{"formula": "monoclinic TlCo(SO₄)₂", "sg": "C2/m", "xc": "r2SCAN+U", "modulus of the Co atomic spin moment with SO coupling [μ_B]": 3.05}
{"formula": "orthorhombic Pr-Cu-Sn compound PrCuSn₂", "sg": "Cmcm", "case": "Sn-119 Mossbauer data", "xc": "DFT-r2SCAN", "average Mössbauer isomer shift (IS) referenced to CaSnO₃ or SnO₂ [mm/s]": 1.87}
{"formula": "rhombohedral PbPuF₆ (lead plutonium fluoride)", "sg": "R3̄m", "xc": "r2SCAN+U", "mean atomic volume [Å³/atom]": 24}
{"formula": "tetragonal Hf-Zn-Ga compound HfZnGa₂", "sg": "P4/mmm", "xc": "DFT-r2SCAN", "mean atomic volume [Å³/atom]": 16}
{"formula": "monoclinic K₂Na₂ThSe₄ (potassium sodium thorium selenide)", "sg": "C2/m", "xc": "r2SCAN+rVV10", "b-axis electron effective mass [m₀]": 0.52, "a-axis electron effective mass [m₀]": 1.4}
{"formula": "triclinic C₇H₇N₂NdO₈", "sg": "P1̄", "xc": "r2SCAN+rVV10", "hole mass 10° off the a-axis [m₀]": 32, "hole effective mass m_h* at 22° to the [011] axis [m₀]": 39}
{"formula": "hexagonal EuAgSb (europium silver antimonide)", "sg": "P6₃/mmc", "xc": "r2SCAN+rVV10", "europium site moment [μ_B]": 6.90, "antimony site moment [μ_B]": -0.05}
{"formula": "trigonal HgGaSeCl", "sg": "P3m1", "xc": "r2SCAN+rVV10", "theoretical E_g (direct) [eV]": 2.14, "theoretical electronic band gap E_g with SOC included [eV]": 1.39}
{"formula": "triclinic C₂₂H₁₅Cl₂O₆P", "sg": "P1", "xc": "r2SCAN+rVV10", "theoretical band-gap energy [eV]": 3.7}
{"formula": "orthorhombic Sc₂PtSi (scandium platinum silicide)", "sg": "Amm2", "xc": "DFT-r2SCAN", "remark": "metallic, and in good metals electrons carry most of the heat", "bulk modulus divided by modulus of rigidity": 2.32, "speed of sound (longitudinal) [km s⁻¹]": 5.09, "shear-wave speed c_s [km s⁻¹]": 2.66, "average sound velocity [km s⁻¹]": 2.98, "Debye temp. [K]": 335, "minimum lattice contribution to the thermal conductivity [W m-1 K-1]": 0.83}
{"formula": "orthorhombic Rb₂LiPO₄", "sg": "Cmc2₁", "xc": "DFT-r2SCAN", "ΔE(VB1–VB2) [eV]": 0.00}
{"formula": "cubic Fe-Pd compound Fe₁₅Pd", "sg": "Pm3̄m", "xc": "DFT-r2SCAN", "wavelength at the reflectance minimum [nm]": 440, "reflectance at the dip [%]": 49}
{"formula": "monoclinic BaBi₂CoO₂(PO₄)₂", "sg": "P2₁/c", "xc": "r2SCAN+U", "V_zz at the Ba nucleus [×10²¹ V/m²]": -7.89, "asymmetry parameter of the electric field gradient at Ba": 0.27, "absolute value of the nuclear quadrupole coupling constant of barium [MHz]": 45.1, "highest Ba NQR frequency [MHz]": 22.8, "V_zz at the Co nucleus [×10²¹ V/m²]": 9.85, "asymmetry parameter of the electric field gradient at Co": 0.20}
{"formula": "orthorhombic RbCuCdSe₂ (rubidium copper cadmium selenide)", "sg": "Cmme", "xc": "r2SCAN+rVV10 shifted to the HSE06 gap", "lowest photon energy with direct absorption coefficient α_dir ≥ 1 μm⁻¹ [eV]": 3.52, "theoretical excess of the optical onset over the energy gap [eV]": 0.89, "lowest photon energy with direct absorption coefficient α_dir ≥ 10 μm⁻¹ [eV]": 3.79, "absorption coefficient at 589 nm from direct transitions [per μm]": 0.00, "ideal solar conversion efficiency of a 0.5 micron thick PV cell without phonon-assisted absorption [%]": 1.2}
{"formula": "rhombohedral BaAl₂Sb₂ (barium aluminum antimonide)", "sg": "R3̄m", "xc": "r2SCAN+rVV10", "interband threshold energy E_ib [eV]": 1.12, "solar absorptance of an opaque sample [%]": 61, "visible light transmittance of a 10 nm film [%]": 33, "spectral width of the indefinite-permittivity range [eV]": 0.00, "mean imaginary dielectric constant ε₂ due to interband transitions at wavelengths of 800 to 2500 nm": 1.5}
{"formula": "monoclinic NaNi(SO₄)F", "sg": "C2/c", "xc": "r2SCAN+U", "elastic stiffness constant C46 [GPa]": 4.8}
{"formula": "rhombohedral YNiSi₂ (yttrium nickel silicide)", "sg": "R3̄m", "xc": "DFT-r2SCAN", "mean atomic volume [Å³/atom]": 16}
{"formula": "monoclinic Sr₆Bi₂AsI₃", "sg": "C2/m", "xc": "r2SCAN+rVV10", "average Bader charge of Sr [e]": 1.44, "average Bader charge of Bi [e]": -1.96, "average Bader charge of As [e]": -2.05, "average Bader charge of I [e]": -0.88}
{"formula": "BaSn2O2(OH)2", "sg": "P21/m", "xc": "r2SCAN+rVV10", "elastic stiffness constant C46 [GPa]": -5.9}
{"formula": "LaAgSi2", "sg": "P21/m", "xc": "DFT-r2SCAN", "mean imaginary dielectric constant ε₂ due to interband transitions at wavelengths of 800 to 2500 nm": 28}
{"formula": "monoclinic Sn₅TeSe₅", "sg": "C2/m", "xc": "r2SCAN+rVV10", "elastic stiffness constant C44 [GPa]": 6.4, "elastic stiffness constant C55 [GPa]": 28.6, "elastic stiffness constant C66 [GPa]": 10.0, "elastic stiffness constant C15 [GPa]": -9.4, "elastic stiffness constant C25 [GPa]": -0.9, "elastic stiffness constant C35 [GPa]": 19.0}
{"formula": "rhombohedral Tl₂SrTe₂ (thallium strontium telluride)", "sg": "R3̄m", "xc": "r2SCAN+rVV10", "mean Bader atomic volume of thallium [Å3]": 31.7, "mean Bader atomic volume of strontium [Å3]": 20.9, "mean Bader atomic volume of tellurium [Å3]": 47.9}
{"formula": "rhombohedral LaIr₄Se₈ (lanthanum iridium selenide)", "sg": "R3̄m", "xc": "DFT-r2SCAN", "450 nm reflectance [%]": 39, "550 nm reflectance [%]": 38, "633 nm reflectance [%]": 37, "650 nm reflectance [%]": 37}
{"formula": "tetragonal Ti-Fe-Ga-Al compound Ti₂Fe₄GaAl", "sg": "P4/mmm", "xc": "DFT-r2SCAN", "formation energy [eV per atom]": -0.2}
{"formula": "Ca7RhN6", "sg": "Ibam", "xc": "DFT-r2SCAN", "electron DOS effective mass [m₀]": 8.7, "effective density of states in the conduction band at 300 K [cm^-3]": 6.5e+20, "energy separation to the next conduction band of the same spin [eV]": 0.00, "m_h* [m₀]": 3.9, "valence-band density-of-states effective mass [m₀]": 8.4, "valence band effective density of states N_v at 300 K [cm^-3]": 6.1e+20}
{"formula": "orthorhombic Np₂OCl₈", "sg": "Immm", "xc": "r2SCAN+rVV10", "electron DOS effective mass [m₀]": 20, "effective density of states in the conduction band at 300 K [cm^-3]": 2.3e+21, "energy separation to the next conduction band of the same spin [eV]": 0.00, "m_h* [m₀]": 6.1, "valence-band density-of-states effective mass [m₀]": 6.6, "valence band effective density of states N_v at 300 K [cm^-3]": 4.3e+20}
{"formula": "BiAsO3", "sg": "P21/m", "xc": "r2SCAN+rVV10", "ΔE(VB1–VB2) [eV]": 0.33}
{"formula": "monoclinic La-Co-Ni-Ir compound La₈CoNi₂Ir", "sg": "P2/m", "xc": "DFT-r2SCAN", "average Bader charge of La [e]": 0.95, "average Bader charge of Co [e]": -1.79, "average Bader charge of Ni [e]": -1.78, "average Bader charge of Ir [e]": -2.29}
{"formula": "monoclinic Tl₂Ce₂USe₆ (thallium cerium uranium selenide)", "sg": "C2/m", "xc": "DFT-HSE06", "theoretical E_g (direct) [eV]": 2.30}
{"formula": "orthorhombic K₂NiCl₃F", "sg": "Immm", "xc": "r2SCAN+U", "distance to the convex hull [meV atom⁻¹]": 25, "density [g/cm³]": 2.78}
{"formula": "monoclinic Rb₅InBr₆ (rubidium indium bromide)", "sg": "C2/m", "xc": "r2SCAN+rVV10 shifted to the HSE06 gap", "lowest photon energy with direct absorption coefficient α_dir ≥ 1 μm⁻¹ [eV]": 4.41, "theoretical excess of the optical onset over the energy gap [eV]": 0.02, "lowest photon energy with direct absorption coefficient α_dir ≥ 10 μm⁻¹ [eV]": 4.58, "absorption coefficient at 589 nm from direct transitions [per μm]": 0.00, "ideal solar conversion efficiency of a 0.5 micron thick PV cell without phonon-assisted absorption [%]": 0.0}
{"formula": "BaZnBi2", "sg": "I4/mmm", "xc": "r2SCAN+rVV10", "elastic stiffness constant C11 [GPa]": 81.0, "elastic stiffness constant C12 [GPa]": 28.3, "elastic stiffness constant C13 [GPa]": 24.8, "elastic stiffness constant C33 [GPa]": 45.8, "elastic stiffness constant C44 [GPa]": 21.0, "elastic stiffness constant C66 [GPa]": 38.0}